Computed values

[transition-state theory on rev-vdW-DF2//r2SCAN+rVV10] OH-terminated amorphous SiO₂ (4.1 OH nm⁻²), butylphosphonic acid adsorbed, supercell area of 1.45 nm² (remark: not checked against measurements; one patch of a glass that a learned potential made; the slab has a lower form): Arrhenius desorption activation energy of the intact molecule at 250 °C = 1.44 eV, log10 of the rate coefficient for molecular desorption in s⁻¹ at 150 °C = 3.5, log10 of the rate coefficient for molecular desorption in s⁻¹ at 250 °C = 6.8, log10 of the rate coefficient for molecular desorption in s⁻¹ at 350 °C = 9.0, log10 of the rate coefficient for molecular desorption in s⁻¹ at 450 °C = 10.6